Calculated properties

formula, case, method, remark, minimum Al-O distance from the solute [angstrom], Bader charge on the Al solute atom [e], Voronoi cell volume of the Al solute [Å^3]
Al at the Rh(111)/α-quartz SiO2(0001) coincidence interface with O-terminated SiO2, "lowest-energy site, one solute atom per 0.81 nm², 13:4 surface unit cell match, twist angle 13.9°, SiO2 strain -1.5% and -1.5%", r2SCAN, "an idealized interface, with no sites tried inside the SiO2; a lower, rearranged form isn't counted", 1.75, 2.54, 9.7